Computed values

Formula & Case & Theory & Remark & Result \\
\hline
amorphous In-Ga-Zn oxide (In:Ga:Zn = 3:1:1) & O atom (bonded to 2 In and 2 Ga; 3.98 Å from the defect) at interstitial H (charge -1; as a hydroxyl; nearest metals In at 2.7 Å, In at 2.7 Å, In at 2.9 Å, In at 3.0 Å and Ga at 3.0 Å) & DFT (r2SCAN) & such values missed their lab check; a learned potential made the glass; metals trap two of the electrons, and in HSE06 such forms are almost never as stable as charge +1 & quadrupole coupling C_Q of ¹⁷O 2.86 MHz; field-gradient asymmetry η 0.49 \\
reaction CHCC* → CH* + C2* on Mo/Si-terminated tetragonal MoSi2(110) & - & harmonic transition-state theory on r²SCAN+rVV10//rev-vdW-DF2 & the same calculation in rev-vdW-DF2 missed its lab check on barriers; the saddle has no imaginary mode on a rigid slab; a much lower path may exist & log10 of the forward rate constant in s⁻¹ (200 °C) -1.2; log10 of the forward rate constant in s⁻¹ (300 °C) 1.2; log10 of the forward rate constant in s⁻¹ (400 °C) 2.8; log10 of the backward rate constant in s⁻¹ (300 °C, per site at unit coverages) -8.3 \\
Ta(Hf) substitutional point defect at the 180° domain wall with (010) wall plane in FE orthorhombic Pca2_1 HfO$_2$ & defect of charge +1 at (0, 0, 0) in paraelectric parent coordinates, one per 53 Å² of Pbca-like wall, tetragonal pattern inverted, polar layers unshifted & HSE06 on r²SCAN+rVV10 geometries & not checked against measurements; uncorrected for its images' field, which can attract the wall & binding energy to the wall (positive if they attract) -0.007 eV; size of its energy difference between the two domains 0.000 eV \\
electron-induced dipolar dissociation of gaseous CHFBr$_2$ into H⁻ and CFBr$_2$⁺ & - & CCSD(T)//ωB97X-D3(BJ) & not checked against measurements & thermochemical threshold energy at 0 K 11.40 eV \\
the gas-phase reaction Si(CH3)3(NHSi(CH3)3) + Si(CH3)(OSiH3)3 → Si(CH3)4 + Si(CH3)3(NHSi(OSiH3)3) & second reactant: a molecular model of a methyl; surface modeled: a low-k organosilicate & ωB97X-D3(BJ) & - & Si-N distance (reacting bond in the first reactant) 1.73 Å; Si-N Mayer bond order (reacting bond in the first reactant) 1.08; Hirshfeld charge on the Si at the reaction site in the first reactant 0.42 e; Si-C distance (reacting bond in the second reactant) 1.84 Å; Si-C Mayer bond order (reacting bond in the second reactant) 1.22; Hirshfeld charge on the Si at the reaction site in the second reactant 0.57 e \\
the reaction Ir(C2H4)2(Cp)* → Ir(cyclo[CCHCHCHCH])(C2H4)2* + H* on Al/Ir-terminated IrAl(110) & - & r²SCAN+rVV10//rev-vdW-DF2 & the same calculation in rev-vdW-DF2 missed its lab check & activation barrier from the adsorbed reactant 0.04 eV; energy of the transition state relative to the gas-phase reactant -0.81 eV \\
(31-42) twin boundary in hcp Ti & - & RPBE & not checked against measurements; may depend on the cell's size; the boundary is a wide layer & work of separation 3.08 J/m² \\
platinum (111) surface, bare before adsorption, with 15.0 × 10¹⁴ O atoms/cm² adsorbed & 0.80 nm² surface cell & RPBE//r²SCAN+rVV10 & a rebuilt layer, which a real surface needn't reach; r2SCAN+rVV10 missed its lab check on level shifts; r2SCAN+rVV10's magnetism here may be an artefact & work function 5.87 eV; change in work function from the unmodified surface 0.37 eV \\